First-principles data

Al(Me-amd)Cl adsorbed on Al/Cu-terminated η2-CuAl(001) (axes b < c < a) (Me-amd: N,N'-dimethylacetamidinate) was studied in rev-vdW-DF2, where its r(Al–C) within the adsorbate equals 2.51 Å, its C–C bond length in the adsorbate equals 1.52 Å and its r(Al–Cl) within the adsorbate equals 2.14 Å.